Calculated properties

SnGeO<sub>2</sub> in P4/nmm, no. 129, N<sub>O</sub> defect (next to 4 Sn), sublattice concentration 1/16 by MS2 => calculated max. energy gap near E<sub>F</sub> 0.667 eV, calculated energy of the lowest unoccupied state relative to the highest occupied state 0.000 eV
InCu7O4 in C2/m by HSE06 hybrid DFT => calculated max. energy gap near E<sub>F</sub> 1.337 eV, calculated energy of the lowest unoccupied state relative to the highest occupied state 1.337 eV
YSc<sub>2</sub>Al<sub>3</sub>N<sub>6</sub> in C2, no. 5, neutral H<sub>i</sub> defect, supercell size: 36 atoms by GGA-PBE => calculated max. energy gap near E<sub>F</sub> 0.949 eV, calculated energy of the lowest unoccupied state relative to the highest occupied state 0.000 eV
GeHf<sub>5</sub>N<sub>8</sub> in I-4, no. 82 by r²SCANh => calculated max. energy gap near E<sub>F</sub> 2.821 eV, calculated energy of the lowest unoccupied state relative to the highest occupied state 2.821 eV